Computed values

We ran HSE06-D3(BJ)//r2SCAN+rVV10 on the reaction C5H13O2Si* + H2 → C5H14O2Si + H* at a full inhibitor layer of trimethoxy(propyl)silane (bound by Si(nPr)(OMe)3 + H* → SiC5H13O2* + CH4O; 2.8 per nm²) on a-SiO₂ (4.1 OH/nm²) (1.45 nm² of surface per supercell) (remark: r2SCAN+rVV10 missed its lab check on layers' densities and losses; one patch of a glass that a learned potential made; the slab has a lower form) and found that its transition-state energy (relative to the separated reactants) is 2.55 eV, its largest barrier from a minimum on the path itself is 2.53 eV, its reaction energy (from the separated reactants to the adsorbed products) is 1.53 eV, its reaction energy (from the separated reactants to the separated products) is 1.99 eV and its desorption energy of the gaseous product is 0.46 eV.
We ran r2SCAN+rVV10 on w-Al₀.₆₇Sc₀.₃₃N:Ga with Ga at 8.33% of cation sites ((0001) film, εxx = εyy = -2%, single SQS cell (Al₂₈Sc₁₆Ga₄N₄₈)) and found that its volume per cation site is 22.79 Å³, its c/a ratio is 1.605, its mean internal parameter u is 0.3835 and its mean in-plane stress (positive if tensile) is -6.4 GPa.
We ran HSE06 on the O₂ interstitial in amorphous InGaZnO₄ with a low mass density of 5.24 g cm⁻³ (remark: a learned potential made the glass; not checked against measurements, and a related check on crystals missed) and found that its standard deviation over sites beside voids of the effective correlation energy U is 0.47 eV.
We ran RPBE on r2SCAN+rVV10 geometries on Ni/h-BN free-standing monolayer with a pentagon-heptagon grain boundary, tilt angle 21.8°, homoelemental N-N bonds (one Ni atom) (remark: not checked against measurements) and found that its barrier to pass through the sheet from where it lands (from above) is 1.94 eV and its barrier to pass through the sheet from where it lands (from below) is 1.93 eV.
We ran rev-vdW-DF2 on CH on the Si-terminated (111) surface of CoSi₂ precovered with 8.1 O/nm² (slab area 1.12 × 10⁻¹⁴ cm² per cell) (remark: this method missed its lab check on clean surfaces; the surface itself rearranges; the layer rearranges into a lower form than its reference; an adsorbed state may be short-lived; the layer has a lower arrangement that the search missed; the search may have missed a lower arrangement of the layer; may include a further rebuilding of the surface) and found that its formation energy (against CH4(g) and H2(g)) is 1.33 eV and its change in adsorption energy from the clean surface (positive if weaker) is -0.56 eV.
When benzene adsorbed on W(110), with half a layer of O in threefold hollows (2×1) (associative (non-dissociative) adsorption at 0.88 nm⁻²) is calculated with r2SCAN+rVV10 (remark: not checked against measurements), the adsorption energy (negative if bound) is -0.71 eV.
When polar orthorhombic (Pca21) ZrO2 with Mg on 3.12% of the cation sites and Mo on 3.12% of the cation sites (stress-free, one quasi-random Zr30MgMoO64 cell, single domain, axis 1 the long one and 3 along the polarization as counted from fluorite) is calculated with r2SCAN+rVV10 (remark: not checked against measurements), the piezoelectric constant e33 is -1.89 C/m², the piezoelectric constant e31 is -2.42 C/m², the piezoelectric constant e32 is -2.18 C/m², the piezoelectric constant e15 is -0.35 C/m² and the piezoelectric constant e24 is 0.75 C/m².
We ran RPBE//rev-vdW-DF2 on the reaction Pt(CH3)3(Cp)* → Pt(CH3)3* + (Cp)* on Si-terminated PtSi(011) (axes b < a < c) (remark: the path may rise further; only an estimate, as no saddle converged; the reactant is unbound in this method, so this means little) and found that its activation barrier from the adsorbed reactant is 0.71 eV.
When BHN(C(CH₃)(NCH₃))(CH₃)(ads) on Ru(0001) is calculated with r2SCAN+rVV10//rev-vdW-DF2 (remark: the same calculation in rev-vdW-DF2 missed its lab check), the formation energy (against BH3(g), NH3(g), CH4(g) and H2(g)) is 0.38 eV.
When Al(Me-amd)(C₂H₅) on CoAl(110), mixed Al/Co termination (Me-amd: N,N'-dimethylacetamidinate) is calculated with optB88-vdW//rev-vdW-DF2 (remark: the same calculation in rev-vdW-DF2 missed its lab check), the formation energy (against Al(s), CH4(g), NH3(g) and H2(g)) is 2.52 eV.
We ran r2SCAN+rVV10 on beryllium-doped cubic rocksalt Al₀.₇₅Sc₀.₂₅N (6.25% of cation sites) with a compensating nitrogen deficiency of 2.08% of the N sites (unstressed, disorder represented by a single Al₃₃Sc₁₂Be₃N₄₇ quasirandom cell) (remark: this method missed its lab check) and found that its energy relative to the wurtzite phase is 158.0 meV per formula unit.
When the gas-phase reaction TiCp2I2 → TiCp2I + I is calculated with PBE0-D3(BJ), the Ti-I distance to the leaving ligand in the reactant is 2.738 Å, the total Wiberg-Mayer bond order to the leaving ligand is 0.81, the relaxed force constant of the bond that breaks is 90 N/m, the Bader charge on the leaving ligand in the reactant is -0.54 e and the electronic dissociation energy to unrelaxed fragments is 250 kJ/mol.
We ran ωB97X-D3(BJ) on the gas-phase reaction CH3C(O)OH + SiF(OSiH3)3 → HF + Si(OSiH3)3(OC(O)(CH3)) (second reactant: a molecular model of a fluoride; surface modeled: silica) and found that its H-O distance (reacting bond in the first reactant) is 0.97 Å, its H-O Mayer bond order (reacting bond in the first reactant) is 0.95, its Si-F distance (reacting bond in the second reactant) is 1.58 Å, its Si-F Mayer bond order (reacting bond in the second reactant) is 1.22 and its Hirshfeld charge on the Si at the reaction site in the second reactant is 0.63 e.
When gaseous Co(CO)(NO)(CNMe)⁻ (doublet, anion of: carbonyl(methyl isocyanide)(nitrosyl)cobalt) is calculated with ωB97X-D3(BJ), the Hirshfeld charge on the Co atom is -0.09 e, the Hirshfeld charge on the carbonyl ligand is -0.22 e, the Hirshfeld charge on the nitrosyl ligand is -0.38 e, the Hirshfeld charge on the methyl isocyanide ligand is -0.31 e, the Hirshfeld spin population on the Co atom is -1.01 and the Hirshfeld spin population on the carbonyl ligand is 0.21.
When gaseous GeCl2Br2 (name: dibromodichlorogermane) is calculated with r2SCAN-D4//ωB97X-D3(BJ) (remark: this method's mean absolute error is over its lab check's limit), the vertical ionization energy is 10.48 eV.
When gaseous IrFCl3 (name: trichlorofluoroiridium) is calculated with ωB97M-V//ωB97X-D3(BJ) (remark: not checked against measurements), the adiabatic ionization energy is 10.03 eV, the vertical electron affinity is 4.49 eV, the adiabatic electron affinity is 4.70 eV and the anion vertical detachment energy is 4.86 eV.